Computed values

compound, symmetry, functional, remark, "E_mix (ref. Zr3GeO8 and Ti3GeO8, both Pmmm) [meV per atom]"
ZrTi2GeO8, "Pmmm, no. 47", HSE, doubtful: it includes the strain energy of another functional's geometry, 41.43